First-principles data

formula	space group	case	functional	remark	surface energy per unit area [J/m2]
CuCd8In15Br32	Cm	(100) surface	r2SCAN	-	0.1
tetragonal Hf2MoSi2	P4/mbm	(111) surface plane	r2SCAN	-	2.4
monoclinic Ca2FeO6Sb	P21/c	(010) surface plane	r²SCAN+U	-	1.4
monoclinic NiRb2Se4Ta	C2/c	(10-1) surface plane	r²SCAN+rVV10	-	0.2
orthorhombic NNb3	Pnma	(011) surface plane	LDA	-	3.0
orthorhombic La2O5Ti	-	(110) surface plane	r2SCAN	-	0.8
tetragonal Al8Fe4Th	I4/mmm	(100) surface plane	r2SCAN	-	1.6
rhombohedral KSe2Sm	R-3m	(0001) surface plane	r²SCAN+rVV10	-	0.6
monoclinic Ba3La4O9	Cc	(20-3) surface plane	r2SCAN	-	0.8
monoclinic Ag8Cd3Ge4Se4Te12W	Cm	(010) surface plane	r²SCAN+rVV10	-	0.4
monoclinic Ba7MnO16Sr8	C2/m	(10-1) surface plane	r2SCAN	-	0.5
cubic CeNiPb	F-43m	(210) surface plane, non-spin-polarized	r2SCAN	-	1.2
monoclinic Ag2CdSe3SiTe	Cm	(001) surface plane	r²SCAN+rVV10	may be polar	0.9
monoclinic SnC6P2H18Cl4	P21/c	(001) surface plane	r²SCAN+rVV10	-	0.1
orthorhombic AlO4SmSr	Cmcm	(010) surface plane	r2SCAN	-	1.0
tetragonal Ir5Sc3Si2	P4/mbm	(111) surface plane	r2SCAN	-	2.1
orthorhombic IrNdZr	Pnma	(102) surface plane	r2SCAN	-	1.3
orthorhombic FeNdRu	Imma	(013) surface plane	r²SCAN+rVV10	-	1.8
cubic Nb4O12Sr3	Im-3	(110) surface plane	r²SCAN+rVV10	-	1.6
monoclinic Ga2O7Si2	P21/c	(100) surface plane	r2SCAN	-	0.8
B2 ScPt	Pm-3m	(211) surface	r²SCAN+rVV10	-	1.7
tetragonal Ag2AuSr	I4/mmm	(211) surface plane	PBEsol	perhaps lowered by a distortion	0.5
hexagonal Cr3SiTa2	P63/mmc	(0001) surface plane, non-spin-polarized	r2SCAN	-	3.6
monoclinic MgO6Sr2W	C2/m	(010) surface plane	r2SCAN	-	1.2